Calculations on a neutral O vacancy in brownmillerite Sr2In2O5 (space group Ima2) (site 8c at 0.14 0.08 0.44, O-rich) with DFT-r2SCAN yield an unrelaxed defect formation energy of 4.05 eV and a change in total magnetic moment of 0.0 μB.
With DFT-r2SCAN, we obtain for a neutral O vacancy defect in ordered Ga1.75Al0.25O3 (space group P-1, no. 2) (site 2i at 0.12 0.88 0.62, O-rich) an unrelaxed defect formation energy of 5.09 eV and a change in total magnetic moment of 0.0 μB.
With DFT-r2SCAN, we obtain for a neutral Pd vacancy defect in ScPdPtGa (space group F-43m, no. 216) (Pd-rich) an unrelaxed defect formation energy of 0.86 eV and a change in total magnetic moment of 0.0 μB.
Calculations on a neutral N vacancy defect in ordered Ga0.75Al0.25N (space group P-43m, no. 215) (N-rich) with DFT-r2SCAN yield an unrelaxed defect formation energy of 4.69 eV and a change in total magnetic moment of 1 μB.